gaseous MnF was studied in ωB97M(2)//PBE0-D3(BJ), where its energy of the broken-symmetry quintet relative to the septet equals 51.4 kJ/mol. gaseous MnI was studied in ωB97M(2)//PBE0-D3(BJ), where its energy of the broken-symmetry quintet relative to the septet equals 52.8 kJ/mol. gaseous MnBr was studied in ωB97M-V//PBE0-D3(BJ), where its energy of the broken-symmetry quintet relative to the septet equals 21.5 kJ/mol. Within r²SCAN-D4//PBE0-D3(BJ), gaseous MnCl is found to have an energy of the broken-symmetry quintet relative to the septet of 77.6 kJ/mol.